Computed values

At the r2SCAN meta-GGA level, tetragonal SrHfO3 (space group I4/mcm) shows a unit cell dimension a of 5.733 Å and a c lattice constant of 8.268 Å.
At the r2SCAN meta-GGA level, Zn incorporated on the Si sublattice (5-fold site) in orthorhombic Cu4La2MgSi3 (space group C222) (substitution level 1/9) shows a unit cell dimension a of 5.949 Å, a b of 5.953 Å, a c lattice constant of 10.11 Å, an average bond length at the dopant site (5 nearest neighbors) of 2.547 Å and a volume change per atom of 0.522 %.
At the r²SCAN+D3(BJ) level, Br incorporated on the Se sublattice (site 1 of 4) in 6R-Se2Ta (substitution level 1/16) shows a unit cell dimension a of 3.483 Å, a c lattice constant of 38.17 Å, an average bond length at the dopant site (3 nearest neighbors) of 2.757 Å and a volume change per atom of 1.801 %.
According to DFT (PBEsol), rock-salt SbU has a unit cell dimension a of 6.091 Å. When it is measured, a = 6.19 Å (NaCl type, x-ray diffraction).
According to HSE06 hybrid DFT, N incorporated on the O sublattice (site 6 of 8) in monoclinic AlGa3O8Si (space group Cm) (substitution level 1/16) has a unit cell dimension a of 12.28 Å, a b of 2.908 Å, a c lattice constant of 9.283 Å, an average bond length at the dopant site (4 nearest neighbors) of 2.044 Å and a volume change per atom of 1.145 %.
According to r2SCAN meta-GGA, Fe3Co8Ga5 (space group R-3m) has a unit cell dimension a of 4.016 Å and a c lattice constant of 39.45 Å.
According to r2SCAN meta-GGA, tetragonal AuSnSrZn2 (space group I4mm) has a unit cell dimension a of 4.482 Å and a c lattice constant of 11.28 Å.
At the r2SCAN meta-GGA level, Si incorporated on the C sublattice in hexagonal AlC2Cr2Ti (space group P63/mmc) (substitution level 1/16) shows a unit cell dimension a of 2.998 Å, a c lattice constant of 17.82 Å, an average bond length at the dopant site (6 nearest neighbors) of 2.288 Å and a volume change per atom of 2.489 %.
According to r2SCAN meta-GGA, BV2 (space group P-3m1) has a unit cell dimension a of 2.934 Å, a c lattice constant of 4.561 Å, a density ρ of 5.504 g/cm^3, an average nearest-neighbour interatomic distance of 2.101 Å and an average distance d_avg from B to the 6 nearest atoms of 2.101 Å.
According to r2SCAN meta-GGA, rhombohedral CoF6Ir (space group R-3) has a unit cell dimension a of 4.991 Å and a c lattice constant of 13.62 Å.
According to r2SCAN meta-GGA, orthorhombic CrIr2Rh (space group Ama2) has a unit cell dimension a of 4.308 Å, a b of 9.383 Å and a c lattice constant of 5.407 Å.
At the r2SCAN meta-GGA level, Ni5B3 (space group Fmmm) shows a unit cell dimension a of 7.291 Å, a b of 7.293 Å and a c lattice constant of 10.15 Å.
According to r2SCAN meta-GGA, tetragonal InSe3Y4 (space group I4/mmm) has a unit cell dimension a of 5.892 Å and a c lattice constant of 11.79 Å.
According to r2SCAN meta-GGA, Pb substituting for In (site 1 of 3) in La2RhIn8 (space group Cmmm) (1 in 24) has a unit cell dimension a of 6.686 Å, a b of 6.712 Å, a c lattice constant of 12.41 Å, an average bond length at the dopant site (12 nearest neighbors) of 3.396 Å and a volume change per atom of 0.466 %.
According to HSE06 hybrid DFT, rhombohedral AuBi2Cs3Rb2 (space group R-3m) has a unit cell dimension a of 6.473 Å, a c lattice constant of 30.54 Å, a density ρ of 5.325 g/cm^3, an average nearest-neighbour interatomic distance of 3.456 Å and an average distance from Bi to the nearest atom of 2.758 Å.
According to r2SCAN meta-GGA, orthorhombic FrI3Zn (space group Cmc21) has a unit cell dimension a of 8.513 Å, a b of 15.09 Å, a c lattice constant of 7.064 Å, a density ρ of 4.897 g/cm^3, an average nearest-neighbour interatomic distance of 2.889 Å and a shortest interatomic distance of 2.585 Å.
At the r²SCAN+D3(BJ) level, TaSeTe (space group P3m1) shows a unit cell dimension a of 3.583 Å, a c lattice constant of 6.615 Å, a density ρ of 8.752 g/cm^3, an average nearest-neighbour interatomic distance of 2.659 Å and a mean interlayer spacing ⟨d⟩ of 6.615 Å.
At the r2SCAN meta-GGA level, La2NiGa10 (space group I4/mmm) shows a unit cell dimension a of 4.344 Å and a c lattice constant of 26.08 Å. Experimentally, it has a = 4.292, c = 26.41 Å (Ce2NiGa10 type).
At the r2SCAN meta-GGA level, InGaAs2 (space group R3) shows a unit cell dimension a of 10.22 Å and a c lattice constant of 12.46 Å.
According to HSE06 hybrid DFT, tetragonal AuCl6Cs2Cu (space group I4/mmm) has a unit cell dimension a of 7.467 Å, a c lattice constant of 11.06 Å, a density ρ of 3.980 g/cm^3, an average nearest-neighbour interatomic distance of 2.555 Å and a shortest interatomic distance of 2.143 Å.
At the r2SCAN meta-GGA level, Fe incorporated on the Ga sublattice in corundum-type Ga2O3 (substitution level 1/16) shows a unit cell dimension a of 4.990 Å, a c lattice constant of 13.46 Å, an average bond length at the dopant site (6 nearest neighbors) of 2.030 Å and a volume change per atom of 0.382 %.
According to r2SCAN meta-GGA, Ga substituting for Cr in MgCrO3 (space group R-3) (1 in 8) has a unit cell dimension a of 4.976 Å, a c lattice constant of 13.72 Å, an average bond length at the dopant site (6 nearest neighbors) of 1.998 Å and a volume change per atom of 0.330 %.
According to r2SCAN meta-GGA, NbMo2Pt (space group Ama2) has a unit cell dimension a of 5.024 Å, a b of 7.161 Å, a c lattice constant of 7.153 Å, a density ρ of 12.38 g/cm^3, an average nearest-neighbour interatomic distance of 2.586 Å and a shortest interatomic distance of 2.512 Å.
At the r2SCAN meta-GGA level, tetragonal In3Mg12Pd (space group P4/mmm) shows a unit cell dimension a of 4.397 Å and a c lattice constant of 17.43 Å.
According to r2SCAN meta-GGA, Cd incorporated on the Pd sublattice (13-fold site) in triclinic As2Pd8Sn (space group P-1) (substitution level 1/24) has a unit cell dimension a of 4.832 Å, a b of 5.735 Å, a c lattice constant of 7.300 Å, an average bond length at the dopant site (13 nearest neighbors) of 2.937 Å and a volume change per atom of 1.037 %.
At the r2SCAN meta-GGA level, orthorhombic Ta13W3 (space group Amm2) shows a unit cell dimension a of 6.536 Å, a b of 9.258 Å and a c lattice constant of 9.300 Å.
According to r2SCAN meta-GGA, P incorporated on the Se sublattice in tetragonal Al2GeSe (space group I-42d) (substitution level 1/10) has a unit cell dimension a of 5.706 Å, a c lattice constant of 11.54 Å, an average bond length at the dopant site (4 nearest neighbors) of 2.387 Å and a volume change per atom of -0.657 %.
According to r2SCAN meta-GGA, Si incorporated on the Al sublattice (site 4 of 4) in monoclinic Al7As5N2 (space group Cm) (substitution level 1/14) has a unit cell dimension a of 6.386 Å, a b of 26.50 Å, a c lattice constant of 3.737 Å, an average bond length at the dopant site (4 nearest neighbors) of 2.338 Å and a volume change per atom of -0.692 %.
According to r2SCAN meta-GGA, Ag substituting for Cu in Ni3CuO (space group Pm-3m) (1 in 8) has a unit cell dimension a of 3.746 Å, an average bond length at the dopant site (12 nearest neighbors) of 2.702 Å and a volume change per atom of 0.942 %.
At the r2SCAN meta-GGA level, tetragonal NiRu2Sc3 (space group P4/mmm) shows a unit cell dimension a of 3.201 Å and a c lattice constant of 9.406 Å.
According to r2SCAN meta-GGA, As substituting for P (next to 2 Hf and 4 Zr) in HfZr3P4 (space group Pm-3m) (1 in 16) has a unit cell dimension a of 5.286 Å, an average bond length at the dopant site (6 nearest neighbors) of 2.726 Å and a volume change per atom of 0.637 %.
According to r2SCAN meta-GGA, monoclinic Ga8N3P3Sb2 (space group Cm) has a unit cell dimension a of 24.75 Å, a b of 3.698 Å, a c lattice constant of 7.016 Å and a lattice angle β of the conventional cell of 105.6 °.